Simulation summary

With r²SCAN+rVV10, we obtain for (NO2)TaF6 in Cmmm a cell volume per atom of 13.0 A^3/atom.
Calculations on cubic manganese rhodium boride Mn2Rh6B in Fm-3m with DFT-r2SCAN yield a dip position in the reflection spectrum of 440 nm and a reflectivity at the dip wavelength of 58 %.
With r²SCAN+rVV10, we obtain for orthorhombic Rb4OBrCl in Cmcm a magnitude of the Br quadrupole coupling constant of 22.4 MHz, a highest ν_NQR(Br) of 11.3 MHz, a Vzz(Cl) of -1.15 ×10²¹ V/m², a η of the EFG at Cl of 0.19, a magnitude of the Cl quadrupole coupling constant of 2.26 MHz and a highest ν_NQR(Cl) of 1.14 MHz.
With DFT-HSE06, we obtain for tetragonal cesium silver cadmium fluoride Cs2AgCdF6 in I4/mmm a calculated Eg of 2.39 eV.